{"compound": "FePd (iron palladium)", "space_group": "R-3m", "system": "(10-10)-plane biaxial strain: -1%", "method": "DFT (PBE)", "V/N [A^3/atom]": 13.9}